* monoclinic YAl3N4 (Cm), Mg_Y center, chemically ordered alloy: DFT-HSE06 (remark: a charge may not be stable; the host's gap may be too narrow; not checked against measurements) (0/1+) defect level above the top of the valence band 0.74 eV, donor ionization energy (0/1+) 3.00 eV, acceptor ionization energy (1-/0) 0.97 eV, (1-/0) defect level below the bottom of the conduction band 2.77 eV
* InGaZnO4 in the amorphous state, In atom (with a share of the trapped electrons; neighbours O at 2.06, 2.10, 2.20 and 2.35 Å; nearest metal Ga at 2.63 Å; 2.16 Å from the defect) at an O vacancy (charge 0; the missing O was bonded to 1 In and 2 Ga; nearest metals Ga at 1.9 Å, In at 2.2 Å, Ga at 3.0 Å, In at 3.0 Å and Zn at 3.5 Å): HSE06 on r2SCAN geometries (remark: such values missed their lab check, which had only other elements; a learned potential made the glass; includes a lasting rearrangement of the glass) indium-115 quadrupolar coupling C_Q 343 MHz, asymmetry parameter η of the electric field gradient tensor 0.35
* AlFI3(ads) → AlFI2(ads) + I(ads) on IrAl(110) with mixed Al/Ir termination: rev-vdW-DF2 (remark: the saddle has no imaginary mode on a rigid slab; the barrier may be too low, as DFT didn't follow the whole path) breaking Al-I bond distance at the TS 3.39 Å, net adsorbate charge at the transition state from Bader analysis 0.00 e, ZPE difference between transition state and initial state 0.00 eV
* HCl(ads) on hex. MoSi2(10-11) (Si-term.): optB88-vdW//rev-vdW-DF2 (remark: the same calculation in rev-vdW-DF2 missed its lab check on binding energies; some starts fell apart, so it may be short-lived) harmonic free energy of adsorption at 10 Pa and 200 °C 0.66 eV, harmonic free energy of adsorption at 10 Pa and 300 °C 0.85 eV, harmonic free energy of adsorption at 10 Pa and 400 °C 1.04 eV
* elementary step Rh(cyclo[CCH2CH2CHCHCH2CH2CH])(ads) → Rh(ads) + cyclo[CCH2CH2CHCHCH2CH2CH](ads) on the Rh(211) surface: RPBE//rev-vdW-DF2 (remark: this method puts whole depositions too far uphill) reaction energy E_rxn, non-interacting separate adsorbates 0.44 eV
* bare wz-ZnO(10-10), reaction Zn* + 2 HCOOH(g) → Zn vacancy holding 2 H + Zn(HCOO)2(g) at a top Zn atom (originally bonded to 3 O), periodic surface cell, 1.34 nm² in area: r2SCAN+rVV10 (remark: this method missed its lab check on which materials etch) net reaction energy per atom removed -0.32 eV
* the gas-phase dissociative ionization e⁻ + Mo(CO) → Mo + CO⁺ + 2 e⁻: CCSD(T)//ωB97X-D3(BJ) (remark: not checked against measurements) thermochemical reaction threshold ΔE(0 K) 14.30 eV
* gas-phase dissociation AlMe2(StBu)⁺ → AlMe(StBu)⁺ + CH3: ωB97M-V//ωB97X-D3(BJ) (remark: not checked against measurements) reaction energy for dissociation at 0 K 1.20 eV
* Si2N2O-covered Si(001), model's 2 Si atoms bonded to three N and one Si in the Si in a stack: PBEsol on HSE06 geometries (remark: atoms' shifts narrowly missed their lab check; one small model of the interface; the frozen core made Si's shifts 12% too large in test molecules) average Si 2p binding-energy shift in the initial-state approximation, referenced to the mean of the interior Si atoms 0.69 eV, minimum initial-state ΔBE(Si 2p) vs. mean line in the Si interior 0.43 eV, max. initial-state Si 2p BE shift (vs. mean BE in the Si interior) 0.95 eV
* amorphous In-Zn oxide (In:Zn = 1:3), O atom (neighbours Zn at 1.84 Å (which has 3 O), Zn at 1.92 Å (4 O), Zn at 2.01 Å (4 O), Zn at 2.12 Å (5 O); 2.83 Å from the defect) at an O vacancy (charge +2; the missing O was bonded to 2 In and 1 Zn; nearest metals In at 2.3 Å, Zn at 2.3 Å, In at 2.7 Å, Zn at 2.8 Å and Zn at 2.9 Å): LAK with a full core hole on r2SCAN geometries (remark: such values missed their lab check; a learned potential made the glass) ΔE_onset (O K-edge XAS, relative to the same atom without the defect) -0.66 eV, O K-edge absorption centroid shift relative to the same atom without the defect -0.26 eV
* orthorhombic Sr3Tl5 (Cmcm), DFT-r2SCAN optimised structure, b0 < a0 < c0: HSE06 + Boltzmann transport with a constant mean free path (remark: the same calculation in r2SCAN missed its lab check; a component's sign depends on the scattering that is assumed) ordinary Hall coefficient for B ∥ a and ωcτ ≪ 1 at 295 K (RH < 0 for electrons) -3.01 ×10⁻¹⁰ m³/C, ordinary low-field Hall coefficient RH for B ∥ b at 295 K (negative for electrons) -6.43 ×10⁻¹⁰ m³/C, ordinary Hall coefficient R0 in the low-field limit (T = 295 K, H ∥ c, negative for electrons) 0.865 ×10⁻¹⁰ m³/C, ordinary RH at 295 K (low-field limit, directional average, negative if electron-like) -2.86 ×10⁻¹⁰ m³/C
* Zn/Ti co-substituted wurtzite AlN with cation-site fractions of 16.7% Zn and 16.7% Ti, (0001) film, 0% biaxial strain, one Al32Zn8Ti8N48 SQS: r2SCAN+rVV10 (remark: not checked against measurements) open-circuit longitudinal sound velocity along the c axis 9.11 km s⁻¹
* a free-standing (101) film of 5 cation layers cut from tetragonal (P42/nmc) HfO2, indexed on a 3.6 × 3.6 × 5.2 Å cell, with 1 × (O replaced by 2 F) on each face per 45 Å² cell: r2SCAN+rVV10 (remark: not checked against measurements; it may have no barrier to the lower form; only metastable) surface formation energy (mean of both faces, relative to the crystal and free HF and H2O at 0 K) 0.60 J/m^2, ΔE vs. bulk m-phase (P21/c) and free HF and H2O at 0 K 296.5 meV per cation, surface reaction energy for HF on the bare film, per O swapped for 2 F with H2O eliminated (negative if downhill) -2.657 eV, excess energy over the most stable geometry identified for the same slab 14 meV per cation, absolute vacuum-level difference between the two surfaces 0.00 eV, ionisation energy minus that of the adsorbate-free film (taken from the bulk valence band edge, mean of both sides) 0.76 eV
* Cl-for-O substitution in amorphous Ga-Zn oxide with 1 Ga to every 2 Zn, O site originally coordinated by Ga (1.85 Å) and three Zn (1.97, 2.02, 2.12 Å), EF at the CBM, referenced to ½Cl2 and ½O2: DD-PBE0 (remark: a learned potential made the glass; not checked against measurements; one site in one model) formation energy of the defect in the +1 charge state 2.50 eV
* clean (010) surface of orthorhombic NiSi (Pnma, b < a and b < c), reaction SiMe3(NMe2) → SiMe3* + NMe2* (SiMe3(NMe2) = (dimethylamino)trimethylsilane), 10 Pa gas pressure, 1.13 nm² cell: transition-state theory on rev-vdW-DF2//r2SCAN+rVV10 (remark: this method missed its lab check on sticking probabilities; the product can fall back, so it assumes a further step that takes 1 s; the slab has a lower form) log10 of the site-normalized net reaction rate in s⁻¹ at 150 °C, with competing channels neglected -1.2, log10 of the site-normalized net reaction rate in s⁻¹ at 250 °C, with competing channels neglected -3.8, log10 of the site-normalized net reaction rate in s⁻¹ at 350 °C, with competing channels neglected -5.6, log10 of the site-normalized net reaction rate in s⁻¹ at 450 °C, with competing channels neglected -6.9
* elementary step MoOI2* → MoOI* + I* on O-covered Mo(110) with 10.7 preadsorbed O atoms per nm², slab area 1.12 × 10⁻¹⁴ cm² per cell: optB88-vdW//rev-vdW-DF2 (remark: the same calculation in rev-vdW-DF2 missed its lab check on clean surfaces' barriers; the layer rearranges into a higher form than its reference, and a lower one may exist; an adsorbed state may be short-lived; the layer has a lower arrangement that the search missed; the barrier may be too high, as the path starts above the reactants' lowest state; no saddle, and the path may rise further) Ea along the proposed path (from the adsorbed reactant) 1.88 eV